Simulation summary

r2SCAN on r2SCAN+rVV10 geometries gives a C atom (in a molecule with no bond to the surface; bonded to H, 2 C and Ru; one of 4 alike) of intact adsorbed tricarbonyl(1,3-cyclohexadiene)ruthenium on a-SiO2 with OH coverage of 4.1 nm⁻² (at a coverage of 0.69/nm²) (remark: one small patch, and a learned potential made the glass; the surface is metastable, as it has a lower form) a Bader charge on C in the ground state of -0.17 e, a net Bader charge of the core-ionized carbon atom, core-hole charge included of -1.17 e, a core-hole-induced increase in the adsorbate's Bader electron count (overestimates CT) of 0.05 and a range (max − min) of C 1s shifts over like atoms in the initial-state approximation of 0.43 eV.